1. trigonal NiCr2Te6 (P-31m): r²SCAN+rVV10 occupation n_3d per Ni atom 8.8, mean energy of the filled nickel 3d states measured from the Fermi level -2.49 eV, occupation n_3d per Cr atom 4.9, mean energy of the filled chromium 3d states measured from the Fermi level -1.94 eV, occupation n_5s per Te atom 1.9, mean energy of the filled tellurium 5s states measured from the Fermi level -11.17 eV
2. BeAlB (F-43m): r²SCAN occupation n_3p per Al atom 1.6, mean energy of the filled aluminum 3p states measured from the Fermi level -6.33 eV, occupation n_2p per B atom 3.1, mean energy of the filled boron 2p states measured from the Fermi level -4.15 eV
3. tetragonal CuAu3 (I4/mmm): r²SCAN occupation n_3d per Cu atom 9.8, mean energy of the filled copper 3d states measured from the Fermi level -2.30 eV, occupation n_5d per Au atom 9.8, mean energy of the filled gold 5d states measured from the Fermi level -4.58 eV
4. SrFeCl4 (I4122): r²SCAN+U+rVV10 occupation n_3d per Fe atom 6.2, Fe 3d-band center vs. VBM (occupied states) -3.62 eV, occupation n_3p per Cl atom 5.7, Cl 3p-band center vs. VBM (occupied states) -2.60 eV
5. tetragonal V2CrCoIr2Al2 (P-4m2): r²SCAN occupation n_3d per V atom 3.8, mean energy of the filled vanadium 3d states measured from the Fermi level -2.64 eV, occupation n_3d per Cr atom 5.2, mean energy of the filled chromium 3d states measured from the Fermi level -2.14 eV, occupation n_3d per Co atom 7.9, mean energy of the filled cobalt 3d states measured from the Fermi level -2.37 eV
6. BeMnPaO5 (C2/c): r²SCAN+U occupation n_2p per O atom 4.8, O 2p-band center vs. VBM (occupied states) -2.51 eV
7. Rh2Cm5O12 (C2/m): r²SCAN occupation n_4d per Rh atom 7.0, mean energy of the filled rhodium 4d states measured from the Fermi level -3.58 eV, Cm 6d orbital occupancy per atom 1.2, Cm 6d band centre vs. E_F (occupied states) -3.69 eV, Cm 5f orbital occupancy per atom 7.0, Cm 5f band centre vs. E_F (occupied states) -1.58 eV
8. orthorhombic Hf2ZrPtAu2Al3 (Amm2): r²SCAN occupation n_5d per Hf atom 3.0, mean energy of the filled hafnium 5d states measured from the Fermi level -2.59 eV, occupation n_4d per Zr atom 3.1, mean energy of the filled zirconium 4d states measured from the Fermi level -2.32 eV, occupation n_5d per Pt atom 8.9, mean energy of the filled platinum 5d states measured from the Fermi level -4.64 eV